First-principles data

At the transition-state theory on optB88-vdW//r²SCAN+rVV10 level, the reaction [C2H3O2]* + CoCp(CO)2 → [C2H3O2]Co(C5H5)(CO)* + CO (CoCp(CO)2 = dicarbonyl(cyclopentadienyl)cobalt) at a full inhibitor layer of acetic acid (bound by AcOH → C2H3O2* + ½ H2; 6.7 per nm²), less one molecule per cell, on clean Cu(111) (supercell area 1.48 nm², p$_{gas}$ = 10 Pa) (remark: not checked against measurements; its electronic state is in doubt; with estimated vibrations) shows a log10 of the site-normalized net reaction rate in s⁻¹ at 150 °C, with competing channels neglected of -13.1, a log10 of the site-normalized net reaction rate in s⁻¹ at 250 °C, with competing channels neglected of -10.8 and a log10 of the site-normalized net reaction rate in s⁻¹ at 350 °C, with competing channels neglected of -9.1.
According to transition-state theory on r²SCAN+rVV10, the reaction C2H5S* → C2H4 + S* + H* at a full inhibitor layer of ethanethiol (bound by EtSH → C2H5S* + ½ H2; 5.0 per nm²) on bare (100) face of TiN (slab cell with a surface area of 1.78 nm²) (remark: this method missed its lab check on layers' densities and losses; with estimated vibrations) has a forward log10 A (A in s⁻¹, 250 °C) of 13.2 and a log10 of the forward rate constant in s⁻¹ at 250 °C of -7.8.